First-principles data

* Ru(0001)-(2×2)-O (0.25 ML, hcp sites), reaction MoCl5 → MoCl4* + Cl* at a full inhibitor layer of (dimethylamino)trimethylsilane (bound by SiMe3(NMe2) → SiC3H9* + C2H6N*; 1.1 per nm²), less one molecule per cell,, A = 1.76 nm², P = 10 Pa: transition-state theory on rev-vdW-DF2//r2SCAN+rVV10 (remark: not checked against measurements; an unconfirmed saddle; other bonds change too; with estimated vibrations) k<sub>B</sub> T² d ln k/dT for the reaction from the adsorbed state at 400 °C 0.39 eV, log k (base 10, k in s⁻¹) for the surface reaction from the adsorbed state at 400 °C 10.3, log10 of the reverse rate constant in s⁻¹ at 400 °C 8.0, log10 of the forward rate per site in s⁻¹ at 400 °C, ignoring the reverse reaction 4.1